{"compound": "WTiPt2", "space_group": "Cmmm", "method": "EAM (force field)", "bulk modulus B [GPa]": 159}
{"compound": "L21 UNi2In", "system": "+1.2% biaxial strain in the (001) plane", "method": "DFT (PBEsol)", "frequency of the lowest Γ-point optical mode (negative values denote imaginary frequencies) [cm-1]": -44.22}
{"compound": "K3InF6", "space_group": "I4/m", "method": "r2SCAN0", "calculated bandgap [eV]": 8.7}
{"compound": "TiTa2RhAl8", "space_group": "Pmm2", "method": "DFT (PBEsol)", "atomic volume [Å³ per atom]": 15}